DFT results

compound	space group	system	method	substitution energy [eV]
Sr-Au-Cu-Sn compound Sr2AuCu3Sn4	C222	calcium dopant on a strontium site, site fraction 1/6	DFT-PBEsol	0.3